First-principles data

Cu2InGaO4 (P-3m1) by SevenNet-l3i5 (machine-learned potential) => lowest optical phonon at the zone centre (negative if imaginary) 46.77 cm⁻¹
As4 S3 Te3 (#12) by PBE+D3(BJ) => volume 24.0 Å³ per atom
As1 P2 Sb1 (#1), [010]–[100] shear strain: +2.25% by PBE+D3(BJ) => lowest optical phonon at the zone centre (negative if imaginary) 87.91 cm⁻¹
Ba1 Hf2 O6 Sr1 (#123), ε_[010] = +2%, uniaxial by DFT (r2SCAN) => electron effective mass 0.49 electron masses
Ba1 O6 Pb1 Zr2 (#123), ε_[001] = -1.6%, uniaxial by HSE06@PBE => calculated band gap 4.84 eV
Ge1 Ni1 Si1 (#216) by DFT-PBE (remark: without LO-TO splitting) => highest zone-center phonon 262 cm⁻¹
C1 Hf3 N2 (#182), biaxially strained by +0.8% in the (0001) plane by PET-MAD-S 1.6 (machine-learned potential) => volume 12.0 Å³ per atom
Ag1 Mn6 O13 Ti2 (#148) by PBE+U => largest spin moment on one atom 4.080 μB
S7 Se1 Sn4 (#160), ε_[11-20] = +1.2%, uniaxial by PET-OMat-S (machine-learned potential) => energy relative to the unstrained cell 0.698 meV/atom, uniaxial stress, positive in tension 0.741 GPa
Ba2 O6 Sn1 Ta1 (#123) by DFT-PBEsol => formation energy -2.65 eV per atom
Li1 O6 Sr3 Ta1 (#167) by revPBE => volume 14.9 Å³ per atom
Ge6 Se1 Te5 (#8) by PET-OMat-S (machine-learned potential) (remark: without LO-TO splitting) => highest zone-center phonon 185 cm⁻¹
Cr1 Mo1 N2 (#164), biaxially strained by +1.2% in the (0001) plane by DFT (LDA) (remark: doubtful) => density of states within about 0.2 eV of the Fermi level 0.653 states/eV per atom, mean Fermi velocity 4.420 10⁵ m/s, energy relative to the unstrained cell 5.886 meV/atom, mean in-plane stress, positive in tension 8.541 GPa
S1 Se2 (#5), under biaxial strain of -3% in the (001) plane, other dimensions fixed by PBE+D3(BJ) (remark: doubtful) => static dielectric constant 19.9
cubic LiI by PBE+D3(BJ) => bulk modulus 25 GPa; vs experimental value: bulk modulus = 18.83 GPa (rock salt, single crystal, from stiffness constants)
As1 Ga3 N1 P1 (#156) by DFT-PBEsol => formation energy -0.18 eV per atom